Compound & Symmetry & System & Functional & Calculated band gap [eV] & experimental value \\
\hline
Cd2ZnCl6 & - & sheet & DFT-LDA & 4.1 & - \\
InAlP2 & P-4m2 & - & HSEsol & 2.1 & Al0.5In0.5P (alloy, F-43m): smallest direct gap = 2.61 eV (film, 6e+17 carriers per cm³, p-type cladding layer in laser structure, photoreflectance) \\